Computed values

the reaction CH3* → CH2* + H* on Al-terminated D023-ZrAl3(110) | harmonic transition-state theory on rev-vdW-DF2 (remark: this method missed its lab check on barriers) | log10 of the forward rate constant in s⁻¹ (200 °C): -0.1 | log10 of the forward rate constant in s⁻¹ (300 °C): 2.0 | log10 of the forward rate constant in s⁻¹ (400 °C): 3.5 | log10 of the backward rate constant in s⁻¹ (300 °C, per site at unit coverages): 0.6
the reaction Al(CH3)3* → Al(CH3)2* + CH3* on Al/Ni-terminated NiAl(110) precovered with 3.0 Me-amd per nm², 1.64 nm² cell, Me-amd: N,N'-dimethylacetamidinate | harmonic transition-state theory on RPBE//rev-vdW-DF2 (remark: the saddle has no imaginary mode on a rigid slab; the reactant is unbound in this method, so this means little) | log10 of the forward rate constant in s⁻¹ (200 °C): -25.7 | log10 of the forward rate constant in s⁻¹ (300 °C): -19.7 | log10 of the forward rate constant in s⁻¹ (400 °C): -15.5